Simulation summary

| formula | space group | system | method | N(E) within ~0.4 eV of E$_{F}$ [states/eV per atom] |
|---|---|---|---|---|
| Pd$_{8}$SbP$_{2}$ | C2/m | - | v2-sregTM | 0.388 |
| Cu$_{3}$AsSe$_{4}$ | Pmn2$_{1}$ | neutral Cu antisite on the As site, supercell size: 32 atoms | DFT (PBEsol) | 0.501 |